Calculated properties

formula & symmetry & functional & result \\
\hline
cubic Laves phase TaCo$_{2}$ & - & PBEsol & N(E) within ~0.2 eV of E$_{F}$ 1.434 states/eV per atom; electron spin polarization in an energy window around E$_{F}$ -21.55 %; max. atomic spin moment m$_{s}$ 0.361 μ_B \\
WMoSe2Te2 & P-6m2 & PBE+rVV10L & calculated minimum vertical band gap 0.676 eV \\